Calculations on Ba₂CaNBi (P4/mmm) with PBE+D4 (remark: doubtful: the cell and its end members may not have kept one structure) yield an energy of mixing from Ba3NBi and Ca3NBi in the Pm-3m structure of 55.01 meV/atom.
With WC, we obtain for the (0001) facet of hexagonal La₂O₃ (12.1 Å film) an ionization energy of 5.4 eV.